Calculated properties

With DFT (PBEsol), we obtain for TiIrZnGa(110) in F-43m (12.9 Å slab) a work function of 4.55 eV. Calculations on Ba6Mg2In(100) in Fmmm (9.1 Å slab) with hybrid DFT (HSE06) yield a work function of 2.53 eV. Calculations on a slab cut parallel to the (010) plane of PdNi2P (~8 Å thick, indexed on the ordered crystal's axes, outermost Pd replaced by Li) with DFT (r2SCAN) yield a work function of 3.45 eV. With DFT (LDA), we obtain for the (100) surface of TaNiGe in Pnma (6.2 Å film) a work function of 4.84 eV. With hybrid DFT (HSE06), we obtain for WPt2Ni2(110) in C2/m (9.5 Å slab) a work function of 5.05 eV. Calculations on In2GaTe2Se(100) in Imm2 (8.4 Å slab) with DFT (r2SCAN) yield a work function of 4.65 eV. With MS0, we obtain for a (010) film of Cr2B (about 7 Å thick, with Mo for the outermost Cr) (remark: doubtful) a work function of 3.52 eV. Calculations on the (0001) surface of Rh3Pt in P63/mmc (8.8 Å film) with rev-vdW-DF2 yield a work function of 5.69 eV. Calculations on SrYO(110) in C2/m (7.8 Å slab) with r2SCAN+D3(BJ)-ATM yield a work function of 2.54 eV. Calculations on a slab cut parallel to the (001) plane of La3Pt2Cu4 (t_film ≈ 8 Å, surface ∥ parent {10-11}_hex) with DFT (r2SCAN) yield a work function of 3.17 eV. Calculations on a slab cut parallel to the (11-20) plane of CaPtAl2 (≈9-Å-thick layer, indices in the ordered crystal's lattice basis) with HISS yield a work function of 3.96 eV. With DFT (r2SCAN), we obtain for Ta2W3(110) in P4/mmm (9.0 Å slab) a work function of 4.77 eV. With vdW-DF2, we obtain for a slab cut parallel to the (100) plane of HfAgZn (~8 Å thick, indexed on the ordered crystal's axes, outermost Ag replaced by Au) a work function of 4.38 eV. With DFT (r2SCAN), we obtain for Sc3Sb2Te(100) in C2/m (14.5 Å slab) a work function of 3.57 eV. With DFT (PBEsol), we obtain for Nb8Ir(100) in I4/mmm (19.4 Å slab) a work function of 3.85 eV. Calculations on Ag3Cu4(100) in I4/mmm (4.2 Å slab) with DFT (r2SCAN) yield a work function of 4.14 eV. Calculations on Ca4AgCuN2(110) in Amm2 (4.3 Å slab) with N12 yield a work function of 3.13 eV. Calculations on Ru2CuO6(100) in P42/mnm (9.0 Å slab) with DFT (r2SCAN) yield a work function of 6.28 eV. With HSE12s, we obtain for Mn2CoAl2B2(100) in Cmmm (4.3 Å slab) a work function of 4.32 eV. With DFT (r2SCAN), we obtain for Sb5Se8(001) in F-43m (5.8 Å slab) a work function of 4.77 eV. With vdW-DF-cx, we obtain for CaIr2B2(010) in Fddd (6.9 Å slab) a work function of 4.14 eV. With HISS, we obtain for a slab cut parallel to the (100) plane of SrAu4ZnIn (around 7 angstroms thick, outermost gold swapped out for copper) a work function of 3.97 eV. With DFT (PBEsol), we obtain for a (001) film of Y3Cu2Zn4 (about 8 Å thick (on the ordered crystal's own axes), with La for the outermost Y) a work function of 3.23 eV. With hybrid DFT (HSE06), we obtain for Ni4Zn(10-11) in R-3m (4.3 Å slab) (remark: doubtful: the cells may differ in a second way, such as a distortion that only some of them made, so their differences needn't come from the stated change) a work function of 4.12 eV.